DFT results

the reaction HCOOH* → COOH* + H* on Rh(211) precovered with 1.7 (Cp) per nm², 1.78 nm² cell
functional: harmonic transition-state theory on RPBE//rev-vdW-DF2
remark: the barrier may be too high, as the path starts above the reactants' lowest state; the layer rearranges into a higher form than its reference, and a lower one may exist; the search may have missed a lower arrangement of the layer; any barrier to entering the layer is left out; the saddle is mainly another motion than the bond's breaking
log10 of the reactive sticking probability at 300 °C, assuming no blocking by the layer: -9.2

reaction Al(N(CH3)2)3* → Al(N(CH3)2)2* + N(CH3)2* on Al-terminated RuAl(100) precovered with 2.5 (Cp) per nm², cell cross-section 1.61 nm^2
functional: harmonic transition-state theory on optB88-vdW//rev-vdW-DF2
remark: the same calculation in rev-vdW-DF2 missed its lab check on clean surfaces' barriers; any barrier to entering the layer is left out; may be too fast, as any rise to the separated fragments isn't counted
log10 of the reactive sticking probability at 300 °C, assuming no blocking by the layer: -4.1

SiH2Cl2(ads) → SiHCl2(ads) + H(ads) on WSi2(112) (tetragonal, Si termination, Br precoverage 6.4 nm⁻²), cell cross-section 1.24 nm^2
functional: harmonic transition-state theory on r2SCAN+rVV10//rev-vdW-DF2
remark: the same calculation in rev-vdW-DF2 missed its lab check on clean surfaces' barriers; the layer has a lower arrangement that the search missed; the barrier may be too high, as the path starts above the reactants' lowest state; the surface itself rearranges; the layer rearranges into a higher form than its reference, and a lower one may exist
log10 of the reactive sticking probability at 300 °C, assuming no blocking by the layer: -16.1

bond-breaking step RuO4* → RuO3* + O* on hydrogen-precovered ruthenium (10-15), 14.8 H nm⁻², cell cross-section 1.35 nm^2
functional: harmonic transition-state theory on RPBE//rev-vdW-DF2
remark: the layer has a lower arrangement that the search missed; may be too fast, as any rise to the separated fragments isn't counted; further bonds break past the saddle
log10 of the reactive sticking probability at 300 °C, assuming no blocking by the layer: 0.0